{"compound": "Fe5AlSi4", "space_group": "P4/mmm", "method": "LDA", "remark": "doubtful: it includes the strain energy of another functional's geometry", "formation energy [eV/atom]": -0.66}
{"compound": "ordered Hf0.5Ti0.5S2", "space_group": "P2_1", "method": "GW (G0W0 from r2SCAN)", "calculated band gap [eV]": 1.20}
{"compound": "hafnium zirconium nitride Hf3ZrN3", "space_group": "R3m", "method": "BEEF-vdW", "density of states within about 0.4 eV of the Fermi level [states/eV per atom]": 0.442}
{"compound": "Y3Au2Ge4", "space_group": "C2/m", "method": "r2SCAN-L", "remark": "doubtful: it includes the strain energy of another functional's geometry", "formation energy [eV/atom]": -0.72}
{"compound": "calcium hafnium niobium nitride Ca4HfNb3N8", "space_group": "R-3m", "method": "HSE06", "elastic constant C33 [GPa]": 401.7, "elastic constant C44 [GPa]": 140.6, "Poisson's ratio (Hill average)": 0.200}
{"compound": "intermetallic Au5Ag7", "space_group": "Pmm2", "system": "neutral Ag vacancy (V_Ag) (site 4 of 5), 36-atom cell, Ag-rich", "method": "r2SCAN", "formation energy [eV]": 0.83}
{"compound": "Hf3ZrNi4Ga2Bi2", "space_group": "C2", "method": "SG4", "electron effective mass [m_e]": 0.51}
{"compound": "Cd2ZnTe3", "space_group": "C2", "system": "Bi substituting for Cd (site 1 of 3), 25% Bi", "method": "HSE06", "calculated widest gap near the Fermi level [eV]": 0.870, "calculated gap between filled and empty levels [eV]": 0.000}
{"compound": "magnesium hafnium sulfide MgHf2S4", "space_group": "C2/m", "system": "(110) face, 10.2 Å film", "method": "v2-sregTM", "density of states within about 0.2 eV of the Fermi level [states/eV per atom]": 0.375}
{"compound": "Ti6CN2", "space_group": "P4_2/mnm", "method": "PET-MAD-S 1.6 (machine-learned potential)", "volume [Å³/atom]": 12.6}
{"compound": "cobalt selenide Co2Se3", "system": "(0001) film, about 10 Å thick, with Cr for the outermost Co", "method": "PBEsol+DMFT", "largest lasting moment of a d shell in the paramagnet [μB]": 3.017, "largest instantaneous moment of a d shell [μB]": 3.290}
{"compound": "titanium iridium silicide TiIrSi", "space_group": "P31m", "system": "neutral Ti antisite on the Ir site (Ti_Ir), 27-atom cell", "method": "PBEsol+DMFT", "largest lasting moment of a d shell in the paramagnet [μB]": 0.181, "largest instantaneous moment of a d shell [μB]": 1.639}
{"compound": "intermetallic FeCo3Ga2", "space_group": "P4/mmm", "method": "PBEsol", "lattice constant a [Å]": 2.840, "lattice constant c [Å]": 8.434}
{"compound": "Y4AsPSe2", "space_group": "P2/m", "system": "neutral Y vacancy (V_Y) (next to 1 As, 2 P and 3 Se), 32-atom cell, from the pure elements", "method": "PET-OMat-S (machine-learned potential)", "formation energy [eV]": 2.68}
{"compound": "ScCuGe", "space_group": "P31m", "system": "Si substituting for Ge (next to 3 Cu and 6 Sc), 1 in 9", "method": "PET-OMat-S (machine-learned potential)", "substitution energy [eV]": 0.02}
{"compound": "Hf3ZrC4", "space_group": "P4/mmm", "system": "(110) surface, 6.9 Å film", "method": "HISS", "density of states within about 0.2 eV of the Fermi level [states/eV per atom]": 0.070}
{"compound": "Y2PTe", "space_group": "R3m", "system": "P-site S (S_P), 25% S", "method": "LDA (VWN)", "density of states within about 0.4 eV of the Fermi level [states/eV per atom]": 0.427}
{"compound": "CdZn2SSe2", "space_group": "I-4m2", "system": "neutral interstitial H (H_i), 30-atom cell", "method": "HSE06", "calculated widest gap near the Fermi level [eV]": 1.316, "calculated gap between filled and empty levels [eV]": 0.510, "net spin moment of the cell [μB]": 1, "largest spin moment on one atom [μB]": 0.149}
{"compound": "intermetallic RuPt9Pd2", "space_group": "P4/mmm", "system": "Pt-site Al (Al_Pt) (site 1 of 4), 1 in 18", "method": "PBEsol", "density of states within about 0.4 eV of the Fermi level [states/eV per atom]": 1.247}
{"compound": "scandium silicide Sc3Si5", "space_group": "P31m", "system": "neutral native Sc interstitial (Sc_i), 24-atom cell", "method": "AM05", "remark": "doubtful: the average over energy may be far from the value at the Fermi level itself, and can even change the other way", "density of states within about 0.4 eV of the Fermi level [states/eV per atom]": 0.438}
{"compound": "Ga3PAs2", "space_group": "P3m1", "method": "HSE06", "calculated widest gap near the Fermi level [eV]": 1.718, "calculated gap between filled and empty levels [eV]": 1.718}
{"compound": "Sc4SiTe3", "space_group": "P2/c", "system": "neutral Sc-on-Te antisite (site 2 of 3), 32-atom cell", "method": "r2SCAN+SOC", "density of states within about 0.4 eV of the Fermi level [states/eV per atom]": 0.572}
{"compound": "Mg2La3Pt2AuIn(010) slab", "space_group": "Amm2", "system": "13.2 Å film", "method": "PBEsol", "work function [eV]": 2.82}
{"compound": "tin platinum oxide SnPtO4", "space_group": "I4_1md", "system": "(110) face, 9.3 Å film", "method": "r2SCAN", "calculated smallest direct gap [eV]": 0.672}
{"compound": "intermetallic Fe2Co2Al7(010) slab", "space_group": "C2/m", "system": "3.7 Å film", "method": "PBEsol", "work function [eV]": 4.21}
{"compound": "MnFe8", "space_group": "I4/mmm", "method": "MACE-MPA-0 (machine-learned potential)", "volume [Å³/atom]": 11.7}
{"compound": "Sc7NiI12", "space_group": "R-3", "system": "neutral I vacancy (site 1 of 2), 40-atom cell", "method": "optPBE-vdW", "remark": "doubtful: the moment doesn't fit the electron count, so bands are partly filled on this k-mesh", "net spin moment of the cell [μB]": 1.142, "largest spin moment on one atom [μB]": 0.477}
{"compound": "yttrium palladium arsenide YPdAs2", "space_group": "P4/nmm", "method": "PBEsol", "bulk modulus [GPa]": 97}
{"compound": "niobium tungsten selenide NbW3Se8", "space_group": "Imm2", "system": "W-site Fe (Fe_W) (site 1 of 2), 1 in 6", "method": "vdW-DF", "remark": "doubtful: it includes the strain energy of another functional's geometry", "substitution energy [eV]": 0.75}
{"compound": "intermetallic LaAg2Zn(11-20) slab", "space_group": "R-3m", "system": "4.6 Å film", "method": "HSE06", "work function [eV]": 3.55}
{"compound": "B1 NpSb(001) slab", "system": "15.3 Å film", "method": "PBEsol+D3(BJ)-ATM", "density of states within about 0.2 eV of the Fermi level [states/eV per atom]": 4.304, "spin polarisation near the Fermi level [%]": 96.33, "largest spin moment on one atom [μB]": 3.644}
{"compound": "intermetallic CaYZn4(100) slab", "space_group": "Immm", "system": "4.4 Å film", "method": "LDA", "work function [eV]": 3.63}